ErPd3S4 (Pm-3n): theory against experiment

Lattice constant a: calculated: GGA-PBEsol 6.583 Å | expt.: 6.624 Å (NaPt3O4 type, powder diffraction)